- tetragonal AgRh2Ti3 (space group P4/mmm, no. 123): MACE-MPA-0 (machine-learned potential) elastic constant C44 62.97 GPa, Poisson's ratio (Hill average) 0.386, longitudinal speed of sound in a polycrystal 5.001 km/s, transverse speed of sound in a polycrystal 2.155 km/s, elastic Debye temperature 289.1 K